Simulation summary

The band of the O-H stretch of hydrogen-bonded OH bonded to two Hf and Mo (one mode per cell) at the reacting site after the step N-H* + MoO2Cl2 → N-MoO2Cl* + HCl on m-HfO2(001), aminated, with bridging NH2 and bridging OH densities of 3.8 and 3.8 per nm² respectively (computational cell 1.1 nm² in area) was studied in rev-vdW-DF2 (remark: the product may have lower forms), where its mean length of the stretching bonds equals 0.983 Å.
Within rev-vdW-DF2, Ta(CH3O)4N* decomposition to Ta(CH3O)3N* and CH3O* over the N-terminated (10-11) facet of epsilon-TaN (remark: this method missed its lab check) is found to have an activation barrier from the adsorbed reactant of 0.30 eV.
Within r2SCAN+rVV10, the etch step (*Ge)(*Si)(*SiH)GeH + HCl(g) → (*Ge)(*SiH)GeHCl + *SiH (HCl breaking the Ge-Si back bond) on dimerized Si0.5Ge0.5(100)-(2×1) with all dimer atoms singly capped by hydrogen (reactive Ge (initial bond lengths to H, Si, Si, Ge of 1.54, 2.40, 2.46, 2.44 Å), scission of the 2.40 Å bond, 1.22 nm² supercell) (remark: not checked against measurements; one random arrangement of the alloy) is found to have an adsorption energy before reaction (negative if bound) of -0.17 eV and a reaction energy (from the separated reactants to the product) of 0.02 eV.
charge-compensated Sr-doped tetragonal Hf0.5Zr0.5O2 (P42/nmc) with Sr on 6.25% of cation sites and vacancies on 3.12% of O sites (in-plane cell vectors of the polar phase's (001) plane scaled by +2% biaxial strain, own orientation of lowest energy, one special quasi-random Hf15Zr15Sr2O62 cell) was studied in HSE06 on r2SCAN+rVV10 geometries (remark: not checked against measurements; the tetragonal cell is distorted, and is tetragonal only on average), where its calculated band gap (counting any defect levels) equals 5.59 eV.
Within r²SCAN, rutile GeO2:Sb (P42/mnm) with Sb_Ge on 6.25% of Ge sites, 2.2×10²¹ cm⁻³ (non-SOC calculation, ordered array of neutral impurities, host at its undoped r2SCAN lattice constants) (remark: not checked against measurements) is found to have a dopant scattering potential for electrons (rms matrix element times cell volume, between states 0.90 Å⁻¹ apart and 1.89 eV from the band edge) of 84 eV Å³.
The band of the bend of H bonded to Ge and Si (the higher in wavenumber of 2 such; one mode per cell) at the reacting site after the step SiH3* → SiH* + H2(g) (at two bonded surface atoms (Ge-SiH3 and Ge-H)) on Ge(110) surface with all other sites capped by H (computational cell 1.4 nm² in area) was studied in r2SCAN+rVV10 (remark: not checked against measurements; the product may have lower forms), where its infrared intensity (per cell, field normal to the surface) equals 0.1 km/mol.
Within ωB97X-D3(BJ), the gas-phase Rh(CH2CHCH2)(CO) + N2H4 → Rh(CH2CHCH2)(NH2)2(CO) oxidative addition transition state (on the singlet surface) (remark: spin-contaminated) is found to have a magnitude of the imaginary frequency of 871 cm-1, a total Hirshfeld charge on the first reactant's atoms of 0.02 e and a magnitude of the net spin population on the first reactant's atoms of 0.40.
Within r²SCAN, a Ga atom (with a share of the trapped electrons; neighbours O at 1.88, 1.88 and 2.00 Å; nearest metal In at 2.67 Å; 1.7 Å from the defect) at an O vacancy holding one H (charge -1; as H on metal; the missing O was bonded to 3 In and 1 Ga; nearest metals Ga at 1.7 Å, In at 1.9 Å, In at 2.4 Å, In at 2.5 Å and In at 3.6 Å) in amorphous ternary oxide containing indium and gallium in a mole ratio of 3 to 1 (remark: not checked against measurements; a learned potential made the glass; it may ionize in a larger cell; metals trap two of the electrons, and in HSE06 such forms are almost never as stable as charge +1; without the cell's charged background, about 0.2 eV higher per unit of positive charge; with the core hole its sign may differ) is found to have an initial-state Ga 1s binding-energy shift (relative to its element's mean in the defect-free film) of 0.24 eV and an initial-state Ga 1s binding-energy shift (relative to the same atom without the defect) of -0.15 eV.
the Re_n cluster (n = 6) on a clean wurtzite ZnO(10-10) slab (lowest-lying isomer found, unreacted with the support) was studied in HSE06+D3(BJ)//r2SCAN+rVV10 (remark: the same calculation in r2SCAN+rVV10 missed its lab check; a larger cell may hold a lower, longer shape; rests on an intact structure that is metastable against reacting with the surface), where its binding energy per atom against isolated adatoms (positive if bound) equals 2.60 eV, its binding energy per atom against free atoms (positive if bound) equals 4.57 eV and its energy to split into adsorbed clusters of 4 and 2 atoms equals 3.51 eV.
Within r2SCAN on HSE06 geometries, Sn on P's site in zinc-blende GaP [F-43m] (charge 0, spin 1/2, about C1 symmetry, nucleus: Ga with 3 P at 2.35 to 2.36 Å and 1 Sn at 2.52 Å, 2.52 Å from the atom with the most spin) is found to have a net spin on the atom (in its Voronoi cell) of 0.002 electrons.
Within r²SCAN, Sc diffusing by the vacancy mechanism in hexagonal NbB2 [P6/mmm, #191] (substitutional on the Nb site, paired with V_Nb) is found to have a Bader charge of Sc (at the transition state) of 1.55 e, a magnetic moment of Sc (at the transition state) of 0 μB, a relaxation volume (at the transition state) of 3.8 Å³, a shortest Sc-B distance (at the transition state) of 2.42 Å and a shortest Sc-Nb distance (at the transition state) of 3.08 Å.
an antiparallel bilayer of CdI2-type ZnBr2 on PtSe2 midway between AbC AcB and AbC BaC stacking (stacking order: bottom → top, anions: uppercase, in-plane lattices: strained to match) was studied in rev-vdW-DF2 (remark: not checked against measurements), where its electrostatic potential step (vacuum above minus below) equals 176.0 mV.